Computed values

Crystal	Symmetry	System	Method	Lowest Γ-point phonon frequency excluding acoustic modes (imaginary reported as negative) [cm⁻¹]
Co<sub>2</sub>Ir	#140	-	MACE-MPA-0 (machine-learned potential)	-77.71
moncheite (platinum ditelluride)	-	-	vdW-DF-cx	100.3
TiTaCo6	P4/mmm	-	SevenNet-l3i5 (machine-learned potential)	98.73
wurtzite CdS	P63mc	at 1 GPa	GGA-PBEsol	41.58